First-principles data

| crystal | space group | system | method | remark | result |
|---|---|---|---|---|---|
| cubic Y2O3 | Ia-3 | As on Y's site, on the 8a site with 6 O neighbours at a mean 2.28 Å | HSE06 | the host's gap may be too narrow | transition level above valence band (+2/0) 2.46 eV; transition level below conduction band (+2/0) 3.20 eV; transition level above valence band (0/-2) 4.44 eV; transition level below conduction band (0/-2) 1.21 eV |
| cubic Sc2O3 | Ia-3 | As_O defect | HSE06 | the host's gap may be too narrow; not checked against measurements | transition level above valence band (+3/+1) 2.72 eV; transition level below conduction band (+3/+1) 3.00 eV; transition level above valence band (+1/-1) 3.64 eV; transition level below conduction band (+1/-1) 2.08 eV |
| α-Al2O3 | R-3c | Zn_Al defect, global-minimum configuration found for each charge state | HSEsol | not checked against measurements | transition level above valence band (+1/0) 0.56 eV; pressure coefficient of the transition level's height above the valence band (+1/0) -1 meV/GPa; pressure coefficient of the transition level's depth below the conduction band (+1/0) 50 meV/GPa |
| InGaZnO4 | P2/m | substitutional vanadium impurity at the Ga site, ordered cation arrangement, net magnetization 0 μB (q = +2), 1 μB (q = +1) | HISS | this method missed its lab check | transition level above valence band (+2/+1) 1.56 eV; transition level below conduction band (+2/+1) 2.48 eV |
| 3C-SiC | F-43m | Cu_i defect | DD-RSH-CAM + a hydrogenic model with r²SCAN's band mass | a lower state may be missing; less sure for a partly filled d or f shell; this method missed its lab check | transition level above valence band (+1/0) 2.40 eV; transition level below conduction band (+1/0) 0.04 eV |
| bixbyite In2O3 | Ia-3 | Re on In's site, in its lowest form at each charge | HSE06 | its two charges lie on unlike sites or axes; not checked against measurements | transition level above valence band (+2/+1) 2.00 eV; pressure coefficient of the transition level's height above the valence band (+2/+1) -7 meV/GPa; pressure coefficient of the transition level's depth below the conduction band (+2/+1) 44 meV/GPa |
| ferroelectric orthorhombic HfO2 | - | As_i defect | G0W0 from r²SCAN + r²SCAN relaxation energies | a lower state may be missing; the host's gap may be too narrow; not converged with the cell's size; not checked against measurements | transition level above valence band (+1/-1) 3.84 eV |
| β-Si3N4 | - | Ag_i defect, total magnetic moment 1 μB for q = -2 and 0 μB for q = -3 | HISS | one charge is never the lowest (negative U); this method missed its lab check | transition level above valence band (-2/-3) 5.89 eV; transition level below conduction band (-2/-3) 0.73 eV |
| Si2ON2 | Cmc2_1 | Be_Si defect | DD-RSH-CAM | the host's gap may be too wide | transition level above valence band (0/-1) 2.46 eV; transition level below conduction band (0/-1) 5.65 eV; transition level above valence band (-1/-2) 3.17 eV; transition level below conduction band (-1/-2) 4.94 eV |
| 2H-WS2 | P6_3/mmc | Ga_W defect | DD-RSH-CAM | a lower state may be missing; this method missed its lab check | transition level above valence band (0/-1) 0.47 eV; transition level below conduction band (0/-1) 1.15 eV; transition level above valence band (-1/-2) 0.96 eV; transition level below conduction band (-1/-2) 0.66 eV |
| CaF2 | Fm-3m | N_i defect | r²SCAN with HSE06 band edges | a lower state may be missing; the host's gap may be too narrow | transition level above valence band (+1/0) 3.81 eV; transition level below conduction band (+1/0) 5.64 eV; transition level above valence band (0/-1) 4.78 eV; transition level below conduction band (0/-1) 4.66 eV; transition level above valence band (-1/-2) 6.14 eV; transition level below conduction band (-1/-2) 3.30 eV |
| Sb substituting for W in free-standing monolayer 2H-WSe2 | - | - | rev-vdW-DF2 | such values missed their lab check | transition level above valence band (+1/0) -0.08 eV; transition level below conduction band (+1/0) 1.68 eV; transition level relative to the vacuum level (+1/0) -5.40 eV; transition level above valence band (0/-1) 0.79 eV; transition level below conduction band (0/-1) 0.81 eV; transition level relative to the vacuum level (0/-1) -4.53 eV |
| adsorbed O atom on suspended monolayer GeSe with the puckered, black-phosphorus-like structure | - | - | r²SCAN+rVV10 | the same atoms are lower as another defect; an unsure charge correction; such values missed their lab check | transition level above valence band (0/-2) 1.15 eV; transition level below conduction band (0/-2) 0.45 eV; transition level relative to the vacuum level (0/-2) -3.83 eV |
| Si adsorbed on free-standing single-layer 2H-MoS2 | - | - | r²SCAN+rVV10 + spin-orbit coupling | such values missed their lab check | transition level above valence band (+2/+1) 0.15 eV; transition level below conduction band (+2/+1) 1.57 eV; transition level relative to the vacuum level (+2/+1) -5.97 eV; transition level above valence band (+1/0) 0.90 eV; transition level below conduction band (+1/0) 0.83 eV; transition level relative to the vacuum level (+1/0) -5.23 eV |
| an extra Mo atom in amorphous SiBCN with 8% H | - | mean over cells' lowest sites | HSE06 on r²SCAN geometries | not checked against measurements; the glass is a bond-switching model; charge or spin leaves the guest in some cells; the guest binds to a flaw of the glass in some cells; a charge between them is left out, as it didn't stay on the guest | transition level above valence band (+4/+2) 0.05 eV |
| low quartz (SiO2) | - | Ag_i defect | G0W0 from r²SCAN + r²SCAN relaxation energies | a lower state may be missing; less sure for a partly filled d or f shell; the host's gap may be too narrow; not converged with the cell's size; not checked against measurements | transition level above valence band (+1/-1) 7.23 eV |
| ordered Hf0.5Zr0.5O2 | Cmmm | F_O defect, 4g site, 1 × Hf + 2 × Zr at avg. 2.10 Å | DD-RSH-CAM | a lower state may be missing; this method missed its lab check | transition level above valence band (+1/0) 5.88 eV; transition level below conduction band (+1/0) 0.58 eV |
| t-ZrO2 | - | Ba_Zr defect | HSE06 | the host's gap may be too narrow | transition level above valence band (0/-2) 1.84 eV; transition level below conduction band (0/-2) 3.90 eV |
| interstitial O in amorphous In-Ga-Zn oxide (In:Ga:Zn = 1:4:1) | - | at a site where it rests at charge 0 as a peroxide ion, with O bonded to Ga at 1.84 Å, Zn at 2.04 Å, and O bonded to In at 2.22 Å, Ga at 2.28 Å | HSE06 (relaxed in HSE06) | a learned potential made the glass; not checked against measurements, and a related check on crystals missed; one site in one model; includes a lasting rearrangement of the glass | transition level above valence band (0/-2) 1.22 eV |
| 2H-AlN | - | (B_Al + V_Al) complex, global-minimum configuration found for each charge state | HSE06 | not checked against measurements | transition level above valence band (-2/-3) 3.03 eV; pressure coefficient of the transition level's height above the valence band (-2/-3) 9 meV/GPa; pressure coefficient of the transition level's depth below the conduction band (-2/-3) 35 meV/GPa |
| c-BN | - | O_i defect | r²SCAN with HSE06 band edges | a lower state may be missing; a charge may not be stable; the host's gap may be too narrow | transition level above valence band (0/-2) 5.62 eV; transition level below conduction band (0/-2) 0.17 eV |
| alpha-Ga2O3 | R-3c | interstitial Mo | DD-RSH-CAM | a lower state may be missing; less sure for a partly filled d or f shell; the host's gap may be too wide; the guest may have taken a host atom's site; this method missed its lab check | transition level above valence band (+5/+4) 2.43 eV; transition level below conduction band (+5/+4) 3.47 eV; transition level above valence band (+4/+3) 3.31 eV; transition level below conduction band (+4/+3) 2.59 eV; transition level above valence band (+3/+2) 4.71 eV; transition level below conduction band (+3/+2) 1.19 eV |
| zinc blende InP | F-43m | Sr_In defect | DD-RSH-CAM | a charge may not be stable; this method missed its lab check | transition level above valence band (+1/0) 0.30 eV; transition level below conduction band (+1/0) 1.15 eV; transition level above valence band (0/-1) 0.36 eV; transition level below conduction band (0/-1) 1.09 eV |
| substitutional V on the Mo site next to a vacancy of Te in a freestanding 2H-MoTe2 monolayer | - | - | dielectric-dependent range-separated hybrid r²SCAN | such values missed their lab check | transition level above valence band (-1/-2) 1.66 eV; transition level below conduction band (-1/-2) 0.25 eV; transition level relative to the vacuum level (-1/-2) -3.74 eV |